* tetragonal Pb4GeS5 (space group #79), (001) in-plane biaxial strain of -2.4%, no out-of-plane cell relaxation: DFT (PBEsol) R(589 nm) 50.41 %, n at 589 nm 5.095, imaginary part of the refractive index at 589 nm 1.987, n at 193 nm 1.087, imaginary part of the refractive index at 193 nm 1.847
* tetragonal Ti2LaBaN5 (space group #123), +1.5% strain along [001], no Poisson relaxation: DFT (PBEsol) R(589 nm) 28.65 %, n at 589 nm 2.927, imaginary part of the refractive index at 589 nm 0.994, n at 193 nm 2.062, imaginary part of the refractive index at 193 nm 1.248